Calculated properties

Compound  Symmetry  Method  Result
monoclinic HgGa₂Cl₈  No. 12  r2SCAN+rVV10  hole effective mass along the b axis 7.8 m₀; m*h (3° off [10−1]) 8.1 m₀; mh* (21° from c*) 15 m₀
MgSnTeO6  P321  r²SCAN  hole eff. mass (c direction) 3.1 m₀